bare Ir(111), surface Ir atom (bonded to 9 Ir, and to Mo of the adsorbate; 0.1 Å above the adsorbate-free surface's top heavy atom) beside reacted MoOCl4 (split into Cl3MoO (on Ir) and Cl (on Ir)), coverage 0.98 per nm²
functional: r2SCAN ΔSCF on r2SCAN+rVV10 geometries
remark: its lab check passed, but had no case like this; other products may be lower
binding energy E_b of the iridium 4f7/2 level with respect to the Fermi energy after calibration to one experimental line: 60.70 eV
E_B(Ir 4f7/2) − E_B(substrate Ir 4f7/2): -0.10 eV
Ir 4f7/2 XPS shift due to initial-state effects, measured from the substrate's own peak: -0.25 eV
final-state relaxation term in BE(Ir 4f7/2) − BE(substrate Ir 4f7/2): 0.15 eV